{"compound": "Sr2CuPBi", "space_group": "P21/m", "method": "MACE-MPA-0 (machine-learned potential)", "bulk modulus [GPa]": 27}